{"compound": "ZrS2", "system": "nanosheet, +4.8% in-plane uniaxial strain perpendicular to the shortest lattice vector, other dimensions fixed", "method": "HSE06@PBE", "calculated minimum direct energy gap [eV]": 2.586}
{"compound": "Mn6ZnGeC2", "space_group": "P4/mmm, #123", "system": "ε_[001] = +0.5%, uniaxial", "method": "AM05", "magnetization M [μB/atom]": 0.77}
{"compound": "La3Pb", "space_group": "Pm-3m, #221", "method": "PBE", "remark": "doubtful", "average band velocity magnitude at EF [10⁵ m/s]": 2.989}
{"compound": "NaLiBi2O6", "space_group": "R3, #146", "method": "LDA", "average electron effective mass [m_e]": 0.47}
{"compound": "Pt4Co2Ge3", "space_group": "Amm2, #38", "method": "PBE", "crystal density [g/cm^3]": 14.10, "mean nearest-neighbor separation [Å]": 2.442, "a-axis lattice constant [Å]": 3.671, "b [Å]": 10.91, "c-axis length [Å]": 6.563, "average nearest-neighbor distance at the 4-coordinate Co site [Å]": 2.418}
{"compound": "LaYTe6", "space_group": "Amm2, #38", "system": "+1% isotropic strain within the (001) plane", "method": "PBEsol", "remark": "doubtful", "density of states within about 0.2 eV of the Fermi energy [states/eV per atom]": 0.281}
{"compound": "GaN", "space_group": "P6_3/mmc, #194", "method": "WC", "calculated minimum direct energy gap [eV]": 1.753, "experiment": "GaN (2H, P63mc): band gap = 3.4 eV"}
{"compound": "MoCo2", "space_group": "Fd-3m, #227", "method": "PBE", "density of states within about 0.2 eV of the Fermi energy [states/eV per atom]": 1.616, "spin polarization P close to the Fermi level [%]": -24.31, "maximum local spin moment [Bohr magnetons]": 0.666}
{"compound": "MnS2", "space_group": "Fd-3m", "system": "no spin", "method": "PBEsol", "density of states within about 0.4 eV of the Fermi energy [states/eV per atom]": 1.383, "energy difference ΔE with respect to the ferromagnetically initialised state [meV per Mn atom]": 613.0}
{"compound": "Al4PAs2Sb", "space_group": "R3m, #160", "method": "PBEsol", "volume [Å^3/atom]": 23.8}
{"compound": "MgCd2ZnO4", "space_group": "P3m1, #156", "system": "+2.4% biaxial strain in (10-10), no Poisson relaxation", "method": "PBE", "calculated minimum direct energy gap [eV]": 0.228}
{"compound": "beta-brass (CuZn)", "space_group": "Pm-3m", "method": "r²SCAN", "density of states within about 0.2 eV of the Fermi energy [states/eV per atom]": 0.235, "average band velocity magnitude at EF [10⁵ m/s]": 14.06}